rutile SnO2, cadmium substituting for tin, charge 0, spin 1, about D2h symmetry, nucleus: Sn with 6 O at 2.06 to 2.07 Å, 4.21 Å from the atom with the most spin, mean of 8 alike by DD-PBE0 on HSE06 geometries (remark: the isotropic part lacks core polarization) → isotropic component of the tin-119 hyperfine tensor 11.0 MHz, axial component b of the tin-119 hyperfine tensor (A∥ = A_iso + 2b) -0.23 MHz
α-quartz SiO2, sulfur substituting for oxygen next to tin substituting for silicon, charge -1, spin 1/2, about C1 symmetry, nucleus: Sn with 3 O at 1.98 to 2.01 Å and 1 S at 2.49 Å, part of the defect and with the most spin by PBEsol on HSE06 geometries (remark: the isotropic part lacks core polarization) → isotropic component of the tin-119 hyperfine tensor -12397 MHz, axial component b of the tin-119 hyperfine tensor (A∥ = A_iso + 2b) -141 MHz